Computed values

formula; space group; case; theory; remark; E_f [eV]
Hf1 Pd5 Zn1; P4/mmm; neutral palladium vacancy defect (12-fold site), supercell size: 28 atoms, reference: pure elements; r²SCAN+D3(BJ)-ATM; -; 1.81
Mg7 Zn1; P-6m2; neutral zinc vacancy defect, 48-atom simulation cell, Zn-rich chemical potentials; HSE06; doubtful: it includes the strain energy of another functional's geometry; 0.94
Al6 As1 In2 Sb7; P3m1; neutral antimony-on-indium antisite defect (next to 3 As and 1 Sb), supercell size: 48 atoms, reference: pure elements; r²SCAN+D3(BJ)-ATM; doubtful: it includes the strain energy of another functional's geometry; 1.83
Ag1 Hf1 In1 S4; Imma; neutral hafnium vacancy defect, supercell size: 56 atoms, reference: pure elements; r²SCAN+rVV10; -; 9.45
HfZr3; Pmm2; neutral Zr interstitial, 32-atom cell, Zr-rich; SevenNet-l3i5 (machine-learned potential); -; 2.60
Mo2 Se3 Te1; R3m; neutral selenium vacancy defect (site 1 of 3), supercell size: 24 atoms, reference: pure elements; r2SCAN; doubtful: it includes the strain energy of another functional's geometry; 3.08
HfTiGe; P31m; neutral Ti vacancy, 27-atom cell, from the pure elements; PBEsol; -; 2.84
Co3 Ni1 P4; Pm; neutral nickel vacancy defect, supercell size: 32 atoms, reference: pure elements; SevenNet-0 (machine-learned potential); -; 0.87
TiMo7; P4/mmm; neutral Ti-on-Mo antisite (site 4 of 4), 32-atom cell, Mo-rich; r²SCAN+SOC; doubtful: it includes the strain energy of another functional's geometry; 0.49
Cd1 Mg3 O8 Sn2; C2/m; neutral oxygen vacancy defect (next to 1 Cd, 1 Mg and 2 Sn), supercell size: 28 atoms, reference: pure elements; HSE06; doubtful: it includes the strain energy of another functional's geometry; 4.54
Mo1 S7 Se1 Ta3; R3m; neutral selenium-on-tantalum antisite defect (site 3 of 3), supercell size: 36 atoms, reference: pure elements; r²SCAN+D3(BJ); -; 4.85
C1 Mn2 Sc2 Si2; I4/mmm; neutral carbon-on-silicon antisite defect, supercell size: 35 atoms, reference: pure elements; r2SCAN; -; 2.10